DFT results

Within r2SCAN-D4//ωB97X-D3(BJ), the gas-phase dissociative ionization e⁻ + P(NMe2) → P + NMe2⁺ + 2 e⁻ (remark: not checked against measurements; a ground state's spin is unsure; the ion is taken intact, though it has a lower isomer) is found to have a thermochemical threshold energy at 0 K of 11.28 eV.
the gas-phase dissociative electron attachment e⁻ + HNiPr2 → (CH3)2CHNHC(CH3)2⁻ + H (parent molecule: diisopropylamine) was studied in PBE0-D3(BJ)//ωB97X-D3(BJ) (remark: not checked against measurements), where its thermochemical threshold energy at 0 K equals 3.86 eV.
Within CCSD(T)//ωB97X-D3(BJ), the gas-phase dissociative electron attachment e⁻ + GaH2(NEt2) → GaH2⁻ + NEt2 (remark: not checked against measurements) is found to have a thermochemical threshold energy at 0 K of 2.34 eV.
Within ωB97M-V//ωB97X-D3(BJ), the TaHF$_{3}$⁻ + H dissociation channel of electron attachment to an isolated TaH$_{2}$F$_{3}$ molecule (remark: not checked against measurements) is found to have a thermochemical threshold energy at 0 K of 1.54 eV.
Within B2GP-PLYP-D3(BJ)//ωB97X-D3(BJ), the gas-phase dissociative electron attachment e⁻ + AsH(NHMe)2 → As(NHMe)2⁻ + H (remark: not checked against measurements) is found to have a thermochemical threshold energy at 0 K of 2.10 eV.
the gas-phase dissociative ionization e⁻ + HfCp(OMe)2 → HfCp(OMe) + OCH3⁺ (rearranged) + 2 e⁻ was studied in ωB97M-V//ωB97X-D3(BJ) (remark: not checked against measurements; spin-contaminated), where its thermochemical threshold energy at 0 K equals 12.08 eV.
Within r2SCAN-D4//ωB97X-D3(BJ), the gas-phase dissociative ionization e⁻ + (SiMe2OMe)2O → CH3OSi(CH3)OSi(CH3)2OCH3 + CH3⁺ + 2 e⁻ (parent molecule: 1,3-dimethoxytetramethyldisiloxane) (remark: not checked against measurements) is found to have a thermochemical threshold energy at 0 K of 13.89 eV.
Within CCSD(T)//ωB97X-D3(BJ), the gas-phase DI channel e⁻ + CoCl$_{2}$(C$_{2}$H$_{4}$) → 2e⁻ + CoCl(C$_{2}$H$_{4}$)⁺ + Cl (remark: not checked against measurements) is found to have a thermochemical threshold energy at 0 K of 11.24 eV.
the gas-phase dissociative ionization e⁻ + In(dmp) → In⁺ + dmp + 2 e⁻ (dmp: 3-dimethylaminopropyl) was studied in B2GP-PLYP-D3(BJ)//ωB97X-D3(BJ) (remark: not checked against measurements), where its thermochemical threshold energy at 0 K equals 8.26 eV.
Within B2GP-PLYP-D3(BJ)//ωB97X-D3(BJ), the gas-phase dissociative ionization e⁻ + Rh(acac) → Rh + acac⁺ (rearranged) + 2 e⁻ (acac: acetylacetonato) (remark: not checked against measurements; a ground state's spin is unsure; an atom's spin-orbit lowering may be too small) is found to have a thermochemical threshold energy at 0 K of 11.64 eV.
dissociative electron ionisation of an isolated B(OH)$_{3}$ molecule into B(OH)$_{2}$⁺, neutral OH and 2 outgoing electrons was studied in ωB97M-V//ωB97X-D3(BJ) (remark: not checked against measurements), where its thermochemical threshold energy at 0 K equals 12.96 eV.
Within B2GP-PLYP-D3(BJ)//ωB97X-D3(BJ), the OH⁻ + AlO fragmentation channel in DEA to gaseous AlO(OH) (remark: not checked against measurements) is found to have a thermochemical threshold energy at 0 K of 3.22 eV.
Within B2GP-PLYP-D3(BJ)//ωB97X-D3(BJ), the gas-phase dissociative electron attachment e⁻ + SiMe(CF3) → Si(CF3) + CH3⁻ (remark: not checked against measurements) is found to have a thermochemical threshold energy at 0 K of 3.24 eV.
the gas-phase ion-pair formation e⁻ + HfCl(NMe2) → HfCl⁺ + NMe2⁻ + e⁻ was studied in r2SCAN-D4//ωB97X-D3(BJ) (remark: not checked against measurements; the spin-orbit correction may lower a closed shell slightly too much), where its thermochemical threshold energy at 0 K equals 10.50 eV.
Within PBE0-D3(BJ)//ωB97X-D3(BJ), the gas-phase dissociative electron attachment e⁻ + Co(CO)(NO)(PH3) → Co(CO)(PH3) + NO⁻ (remark: not checked against measurements; the double hybrid and the other functionals disagree) is found to have a thermochemical threshold energy at 0 K of 1.74 eV.
Within CCSD(T)//ωB97X-D3(BJ), the gas-phase reaction e + RuOBr$_{4}$ → RuBr$_{4}$ + O⁺ + 2e (remark: not checked against measurements; some of this molecule's thresholds have a large triples correction) is found to have a thermochemical threshold energy at 0 K of 17.04 eV.
Within CCSD(T)//ωB97X-D3(BJ), the gas-phase ion-pair formation e⁻ + Re(OMe) → Re⁺ + OCH3⁻ + e⁻ (remark: not checked against measurements) is found to have a thermochemical threshold energy at 0 K of 8.89 eV.
the gas-phase dissociative ionization e⁻ + RhCp(py) → Rh(py)⁺ (rearranged) + Cp + 2 e⁻ (py: pyridine) was studied in PBE0-D3(BJ)//ωB97X-D3(BJ) (remark: not checked against measurements), where its thermochemical threshold energy at 0 K equals 9.82 eV.
the gas-phase ion-pair formation e⁻ + Co(CO)4 → Co(CO)3⁻ + CO⁺ + e⁻ was studied in B2GP-PLYP-D3(BJ)//ωB97X-D3(BJ) (remark: not checked against measurements; the double hybrid and the other functionals disagree; spin-contaminated), where its thermochemical threshold energy at 0 K equals 10.80 eV.
the gas-phase dissociative ionization e⁻ + CoH(CO)2 → Co(CO)2⁺ + H + 2 e⁻ was studied in PBE0-D3(BJ)//ωB97X-D3(BJ) (remark: not checked against measurements), where its thermochemical threshold energy at 0 K equals 9.01 eV.
the gas-phase dissociative ionization e⁻ + Ni(EtCp) → Ni⁺ + EtCp + 2 e⁻ was studied in r2SCAN-D4//ωB97X-D3(BJ) (remark: not checked against measurements), where its thermochemical threshold energy at 0 K equals 10.92 eV.
the gas-phase ion-pair formation e⁻ + SnMe3(OSiMe3) → SnMe3⁺ + OSiMe3⁻ + e⁻ was studied in PBE0-D3(BJ)//ωB97X-D3(BJ) (remark: not checked against measurements), where its thermochemical threshold energy at 0 K equals 7.73 eV.
Within PBE0-D3(BJ)//ωB97X-D3(BJ), the gas-phase ion-pair formation e⁻ + Ta(NtBu)F3 → TaF3⁻ + NtBu⁺ (rearranged) + e⁻ (remark: not checked against measurements) is found to have a thermochemical threshold energy at 0 K of 11.05 eV.
Within PBE0-D3(BJ)//ωB97X-D3(BJ), the gas-phase dissociative electron attachment e⁻ + TiOCl → TiCl + O⁻ (remark: not checked against measurements) is found to have a thermochemical threshold energy at 0 K of 5.37 eV.
the gas-phase dissociative ionization e⁻ + MoO2Cl(NEt2) → MoO2Cl + NEt2⁺ (rearranged) + 2 e⁻ was studied in B2GP-PLYP-D3(BJ)//ωB97X-D3(BJ) (remark: not checked against measurements), where its thermochemical threshold energy at 0 K equals 9.01 eV.
Within B2GP-PLYP-D3(BJ)//ωB97X-D3(BJ), the gas-phase dissociative ionization e⁻ + HfHCl → HfCl⁺ + H + 2 e⁻ (remark: not checked against measurements) is found to have a thermochemical threshold energy at 0 K of 9.75 eV.
Within PBE0-D3(BJ)//ωB97X-D3(BJ), dissociative attachment (e + B(SiH$_{3}$) → SiH$_{3}$⁻ + B, gas phase) (remark: not checked against measurements; a structure keeps a stray imaginary mode) is found to have a thermochemical threshold energy at 0 K of 1.15 eV.
the Fe⁺ + Cl⁻ ion-pair channel in gas-phase electron–FeCl collisions was studied in r2SCAN-D4//ωB97X-D3(BJ) (remark: not checked against measurements; a ground state's spin is unsure), where its thermochemical threshold energy at 0 K equals 8.06 eV.
Within r2SCAN-D4//ωB97X-D3(BJ), the gas-phase dissociative ionization e⁻ + BCl3(thf) → BCl3 + THF⁺ + 2 e⁻ (thf: tetrahydrofuran) (remark: not checked against measurements) is found to have a thermochemical threshold energy at 0 K of 9.61 eV.
Within r2SCAN-D4//ωB97X-D3(BJ), the gas-phase ion-pair formation e⁻ + TeCl(NHMe) → TeCl⁻ + NHMe⁺ (rearranged) + e⁻ (remark: not checked against measurements) is found to have a thermochemical threshold energy at 0 K of 5.98 eV.
the gas-phase dissociative electron attachment e⁻ + RhO(OH)2 → Rh(OH)2⁻ + O was studied in PBE0-D3(BJ)//ωB97X-D3(BJ) (remark: not checked against measurements), where its thermochemical threshold energy at 0 K equals 1.94 eV.
Within ωB97M-V//ωB97X-D3(BJ), the gas-phase dissociative ionization e⁻ + ZrO(OH)2 → Zr(OH)2⁺ + O + 2 e⁻ (remark: not checked against measurements) is found to have a thermochemical threshold energy at 0 K of 13.56 eV.